3C-SiC in F-43m, Ca_Si defect, 1 × 10²⁰ cm⁻³ defects in the -1 charge state, 1 unpaired electron each, excluding scattering by free carriers by HSE06 (partly with r2SCAN force constants) + T-matrix and Boltzmann transport (remark: the same calculation in r2SCAN missed its lab check on dopants that give free carriers; the defect's scattering is probably a little low; leaves out scattering by the defect's spin or reorientation; may not be converged in the phonon mesh; from a small supercell, whose images affect the defect strongly) -> reduction of the lattice thermal conductivity at 300 K 59 %, added thermal resistivity at 300 K 2.6 m K/kW
amorphous SiO2 with 4.1 OH per nm², reaction O-H* + Hf(NO3)4 → O-Hf(NO3)3* + HNO3 at a full inhibitor layer of (dimethylamino)trimethylsilane (bound by SiMe3(NMe2) + H* → SiC3H9* + C2H7N; 2.8 per nm²), 1.45 nm² cell, gas at 10 Pa by transition-state theory on ωB97M-V//r2SCAN+rVV10 (remark: not checked against measurements; one patch of a glass that a learned potential made; the slab has a lower form; with estimated vibrations) -> log10 of the net rate per site in s⁻¹, ignoring competing reactions (150 °C) -19.2, log10 of the net rate per site in s⁻¹, ignoring competing reactions (250 °C) -16.0, log10 of the net rate per site in s⁻¹, ignoring competing reactions (350 °C) -13.8
amorphous HfO2 surface with an OH density of 6.7 nm⁻², reaction benzaldehyde → benzaldehyde* (bound by its C and its O), surface cell area 1.19 nm² by rev-vdW-DF2//r2SCAN+rVV10 (remark: not checked against measurements; one patch of a glass that a learned potential made) -> reaction energy (from the separated reactants to the adsorbed products) -0.63 eV
gaseous InMe(OtBu), name: (tert-butoxo)(methyl)indium by B2GP-PLYP-D3(BJ)//ωB97X-D3(BJ) (remark: not checked against measurements) -> vertical ionization energy 7.18 eV, adiabatic ionization energy 6.27 eV, vertical electron affinity 1.32 eV, adiabatic electron affinity 1.73 eV, anion vertical detachment energy 1.93 eV
Li2Ni12P7 in P-6, r2SCAN-optimized geometry by LAK + Boltzmann transport with a constant mean free path (remark: the same calculation in r2SCAN missed its lab check; so anisotropic that a polycrystal's value can lie far from the mean) -> apparent carrier density from the size of the mean Hall coefficient at 295 K 2.75 ×10²² cm⁻³, Hall mobility at 295 K per nm of mean free path 1.22 cm²/(V s)
first transition state in the aqueous cleavage of the Si-N bond of SiF3-NHSiH3 (a cluster model of silicon nitride) by HF with H3O⁺, 3 further explicit waters, etchant at 1 mol/L, its parts already together, associative path; at this point: Si-F forms and H transfer by B3LYP-D4/C-PCM (remark: the vibrations don't confirm a saddle) -> Si-N distance (bond to the leaving group) 1.670 Å, magnitude of the imaginary frequency 18 cm-1, Si-F distance (forming bond) 2.756 Å, angle between the forming bond and the bond to the leaving group 78 degrees
gaseous SiCl2(NiPr2)⁺, singlet, cation of: dichloro(diisopropylamido)silicon by ωB97X-D3(BJ) -> zero-point energy 5.507 eV
initially bare bixbyite In2O3(111), after adsorbing 1.7 HCl per nm², reaction HCl(g) → HCl(surface, split or whole), 1.78 nm² cell by RPBE//r2SCAN+rVV10 (remark: not checked against measurements) -> mean reaction energy (from zero up to this coverage) -1.79 eV, mean reaction energy (from 0.6 per nm² up to this coverage) -1.75 eV